Calculated properties

[r2SCAN+rVV10] hexagonal MoS2 (0001) deposited on BP (111)B: ideal work of separation (W_sep) = 0.46 J m⁻², smallest cross-interface atomic separation = 3.32 angstrom, interface dipole Δ = -0.32 eV
[r2SCAN+rVV10] ZrNi3 (10-11) deposited on BAs (110) (remark: this method failed a lab check: work of separation): ideal work of separation (W_sep) = 3.57 J m⁻²